First-principles data

1. rs-AlN with 33.3 cation% Ca and 16.7 cation% V, cell and ions relaxed to zero stress, single Al<sub>24</sub>Ca<sub>16</sub>V<sub>8</sub>N<sub>48</sub> SQS cell: r2SCAN+rVV10 V per cation 21.85 Å^3
2. layered hexagonal (held flat) AlN with Sc on 27.1% of the cation sites, stress-free, one quasi-random Al35Sc13N48 cell: r2SCAN+rVV10 V per cation 21.34 Å^3, c/a 1.250
3. Zn-Si co-doped wurtzite Al<sub>0.75</sub>Sc<sub>0.25</sub>N with 8.33% Zn and 8.33% Si on the cation sites, cell relaxed to zero stress, single Al<sub>28</sub>Sc<sub>12</sub>Si<sub>4</sub>Zn<sub>4</sub>N<sub>48</sub> SQS, all units switched together via the layered hexagonal phase: r2SCAN+rVV10 volume per cation at the transition state 21.33 Å^3, axial ratio c/a at the transition state 1.278, calculated energy band gap (at the transition state) 2.08 eV
4. Er-doped polar orthorhombic Hf<sub>0.5</sub>Zr<sub>0.5</sub>O<sub>2</sub> (Pca2₁) with Er on 6.25% of cation sites and charge-compensating vacancies on 1.56% of O sites, zero stress, one Hf<sub>15</sub>Zr<sub>15</sub>Er<sub>2</sub>O<sub>63</sub> SQS supercell, best unconstrained minimum-energy path found for switching 32 f.u.: r2SCAN+rVV10 (remark: 4f levels left out) volume per cation at the transition state 33.78 Å^3, calculated energy band gap (at the transition state) 4.23 eV
5. antipolar orthorhombic Hf<sub>0.5</sub>Zr<sub>0.5</sub>O<sub>2</sub> (space group Pbca) in which lanthanum and gallium substitute for 3.12% and 3.12% of the cations, respectively, and 1.56% of the oxygen sites are left empty to compensate, cell and ions relaxed to zero stress, single Hf<sub>15</sub>Zr<sub>15</sub>LaGaO<sub>63</sub> SQS cell: r2SCAN+rVV10 V per cation 33.35 Å^3
6. Ca-Hf co-doped wurtzite GaN with 4.17% Ca and 4.17% Hf on the cation sites, cell and ions relaxed to zero stress, single Ga<sub>44</sub>Ca<sub>2</sub>Hf<sub>2</sub>N<sub>48</sub> SQS cell: r2SCAN+rVV10 V per cation 23.34 Å^3, c/a 1.617, average internal cell parameter u, in units of c 0.3786
7. zinc blende Al<sub>0.67</sub>Sc<sub>0.33</sub>N doped with 8.33% Ga on the cation sites, cell and ions relaxed to zero stress, single Al<sub>28</sub>Sc<sub>16</sub>Ga<sub>4</sub>N<sub>48</sub> SQS cell: r2SCAN+rVV10 V per cation 23.41 Å^3
8. Yb-doped antipolar orthorhombic Pbca Hf<sub>0.5</sub>Zr<sub>0.5</sub>O<sub>2</sub> with 18.8% Yb on the cation sites and 4.69% charge-compensating O vacancies on the O sites, cell and ions relaxed to zero stress, single Hf<sub>13</sub>Zr<sub>13</sub>Yb<sub>6</sub>O<sub>61</sub> SQS cell: r2SCAN+rVV10 (remark: a more distorted form of the stress-free antipolar phase is lower) V per cation 34.01 Å^3
9. Mg-Hf co-doped wurtzite GaN with 12.5% Mg and 12.5% Hf on the cation sites, cell relaxed to zero stress, single Ga<sub>36</sub>Mg<sub>6</sub>Hf<sub>6</sub>N<sub>48</sub> SQS, all units switched together via the layered hexagonal phase: r2SCAN+rVV10 volume per cation at the transition state 23.01 Å^3, axial ratio c/a at the transition state 1.361, calculated energy band gap (at the transition state) 1.73 eV
10. layered hexagonal GaN doped with 8.33 cat% Dy, held flat, cell and ions relaxed to zero stress, single Ga<sub>44</sub>Dy<sub>4</sub>N<sub>48</sub> SQS cell: r2SCAN+rVV10 V per cation 23.10 Å^3, c/a 1.401
11. rs-AlN with 25 cation% Zn and 12.5 cation% Ta, cell and ions relaxed to zero stress, single Al<sub>30</sub>Zn<sub>12</sub>Ta<sub>6</sub>N<sub>48</sub> SQS cell: r2SCAN+rVV10 V per cation 18.21 Å^3
12. Al-substituted m-phase HfO<sub>2</sub> (P21/c) with an Al cation fraction of 6.25% and a compensating O-vacancy fraction of 1.56%, polar-phase (001) in-plane lattice, ε<sub>∥</sub> = -3%, this phase in its lowest-energy epitaxial orientation, single quasirandom Hf<sub>30</sub>Al<sub>2</sub>O<sub>63</sub> supercell: r2SCAN+rVV10 V per cation 32.69 Å^3, σ<sub>∥</sub> (mean in-plane stress, tensile positive) -13.0 GPa
13. wurtzite Al<sub>0.75</sub>Sc<sub>0.25</sub>N doped with 16.7% Ga on the cation sites, (0001) film, -3% epitaxial strain, one Al<sub>28</sub>Sc<sub>12</sub>Ga<sub>8</sub>N<sub>48</sub> SQS supercell: r2SCAN+rVV10 V per cation 22.03 Å^3, c/a 1.658, average internal cell parameter u, in units of c 0.3761, σ<sub>∥</sub> (mean in-plane stress, tensile positive) -11.6 GPa
14. orthorhombic antipolar Hf<sub>0.5</sub>Zr<sub>0.5</sub>O<sub>2</sub> (space group No. 61, Pbca) containing silicon on 6.25% of its cation sites, polar-phase (111) in-plane lattice, ε<sub>∥</sub> = 0%, this phase in its lowest-energy epitaxial orientation, single quasirandom Hf<sub>15</sub>Zr<sub>15</sub>Si<sub>2</sub>O<sub>64</sub> supercell: r2SCAN+rVV10 V per cation 33.11 Å^3, σ<sub>∥</sub> (mean in-plane stress, tensile positive) 1.8 GPa
15. polar o-Hf<sub>0.5</sub>Zr<sub>0.5</sub>O<sub>2</sub> co-doped on the cation sublattice with Y (6.25%) and Ta (6.25%), cell and ions relaxed to zero stress, single Hf<sub>14</sub>Zr<sub>14</sub>Y<sub>2</sub>Ta<sub>2</sub>O<sub>64</sub> SQS cell: r2SCAN+rVV10 V per cation 33.66 Å^3, mean polar off-site displacement of the anion sublattice from fluorite 0.286 Å
16. polar orthorhombic (Pca21) ZrO2 with Nb on 12.5% of the cation sites and N on 6.25% of the anion sites, stress-free, one quasi-random Zr28Nb4O60N4 cell: r2SCAN+rVV10 V per cation 33.61 Å^3, mean polar off-site displacement of the anion sublattice from fluorite 0.287 Å
17. layered hexagonal ZnO doped with 4.17 cat% Cd, held flat, cell and ions relaxed to zero stress, single Zn<sub>46</sub>Cd<sub>2</sub>O<sub>48</sub> SQS cell: r2SCAN+rVV10 V per cation 22.72 Å^3, c/a 1.302
18. polar orthorhombic (Pca21) HfO2, (011) film at +1% biaxial strain: r2SCAN+rVV10 V per cation 33.49 Å^3, mean polar off-site displacement of the anion sublattice from fluorite 0.279 Å, σ<sub>∥</sub> (mean in-plane stress, tensile positive) 3.8 GPa
19. layered hexagonal (held flat) GaN with Lu on 16.7% of the cation sites, stress-free, one quasi-random Ga40Lu8N48 cell: r2SCAN+rVV10 V per cation 23.50 Å^3, c/a 1.375
20. antipolar orthorhombic (Pbca) HfO2 with Nb on 3.12% of the cation sites and N on 1.56% of the anion sites, stress-free, one quasi-random Hf31NbO63N cell: r2SCAN+rVV10 V per cation 32.83 Å^3
21. polar orthorhombic (Pca21) ZrO2 with Y on 6.25% of the cation sites and Nb on 6.25% of the cation sites, stress-free, one quasi-random Zr28Y2Nb2O64 cell: r2SCAN+rVV10 V per cation 34.04 Å^3, mean polar off-site displacement of the anion sublattice from fluorite 0.285 Å
22. Li-Al co-doped wurtzite ZnO with 4.17% Li and 4.17% Al on the cation sites, cell and ions relaxed to zero stress, single Zn<sub>44</sub>Li<sub>2</sub>Al<sub>2</sub>O<sub>48</sub> SQS cell: r2SCAN+rVV10 V per cation 23.13 Å^3, c/a 1.609, average internal cell parameter u, in units of c 0.3800
23. layered hexagonal (held flat) GaN with Sc on 4.17% of the cation sites, stress-free, one quasi-random Ga46Sc2N48 cell: r2SCAN+rVV10 V per cation 22.33 Å^3, c/a 1.410
24. polar o-HfO<sub>2</sub> co-doped on the cation sublattice with La (3.12%) and Nb (3.12%), zero external stress, single Hf<sub>30</sub>LaNbO<sub>64</sub> SQS cell, concerted ferroelectric switching via tetragonal geometry: r2SCAN+rVV10 volume per cation at the transition state 33.58 Å^3, calculated energy band gap (at the transition state) 3.81 eV
25. Ba-doped polar orthorhombic HfO<sub>2</sub> (Pca2₁) with Ba on 3.12% of cation sites and charge-compensating vacancies on 1.56% of O sites, all stresses relaxed to zero, one SQS model Hf<sub>31</sub>BaO<sub>63</sub>, homogeneous (not domain-wall) switching with polar and spacer layers swapped: r2SCAN+rVV10 (remark: another path to the same state is lower) volume per cation at the transition state 35.44 Å^3, calculated energy band gap (at the transition state) 4.63 eV
26. polar orthorhombic (Pca21) Hf0.5Zr0.5O2 with Sc on 12.5% of the cation sites and Nb on 12.5% of the cation sites, stress-free, one quasi-random Hf12Zr12Sc4Nb4O64 cell, lowest unconstrained path found for polarization reversal in 32 formula units: r2SCAN+rVV10 volume per cation at the transition state 33.30 Å^3, calculated energy band gap (at the transition state) 3.62 eV
27. HfO<sub>2</sub> in the orthorhombic Pbcn structure with 25% Ge substitution on the cation sublattice, cell and ions relaxed to zero stress, single Hf<sub>24</sub>Ge<sub>8</sub>O<sub>64</sub> SQS cell: r2SCAN+rVV10 V per cation 33.80 Å^3
28. layered hexagonal AlN doped with 8.33 cat% B, held flat, cell and ions relaxed to zero stress, single Al<sub>44</sub>B<sub>4</sub>N<sub>48</sub> SQS cell: r2SCAN+rVV10 V per cation 19.03 Å^3, c/a 1.338
29. Y-doped polar orthorhombic ZrO<sub>2</sub> (Pca2₁) with Y on 6.25% of cation sites and charge-compensating vacancies on 1.56% of O sites, (001) film, +2% epitaxial strain, one Zr<sub>30</sub>Y<sub>2</sub>O<sub>63</sub> SQS supercell: r2SCAN+rVV10 V per cation 35.22 Å^3, mean polar off-site displacement of the anion sublattice from fluorite 0.247 Å, σ<sub>∥</sub> (mean in-plane stress, tensile positive) 7.7 GPa
30. wurtzite Al<sub>0.67</sub>Sc<sub>0.33</sub>N doped with 8.33% Y on the cation sites, (0001) film under 0% biaxial strain, one quasirandom Al<sub>28</sub>Sc<sub>16</sub>Y<sub>4</sub>N<sub>48</sub> supercell, lowest of the unconstrained polarization-reversal paths found, 48 f.u. reversed: r2SCAN+rVV10 volume per cation at the transition state 24.12 Å^3, axial ratio c/a at the transition state 1.513, calculated energy band gap (at the transition state) 2.85 eV
31. polar o-ZrO<sub>2</sub> co-doped on the cation sublattice with Y (12.5%) and Nb (12.5%), no applied stress, one quasirandom Zr<sub>24</sub>Y<sub>4</sub>Nb<sub>4</sub>O<sub>64</sub> supercell, single-domain homogeneous reversal, Pbcm-mediated, O crossing from one side of the cation planes to the other: r2SCAN+rVV10 volume per cation at the transition state 33.44 Å^3, calculated energy band gap (at the transition state) 3.50 eV
32. zinc blende AlN doped with 4.17% Er on the cation sites, cell and ions relaxed to zero stress, single Al<sub>46</sub>Er<sub>2</sub>N<sub>48</sub> SQS cell: r2SCAN+rVV10 V per cation 21.29 Å^3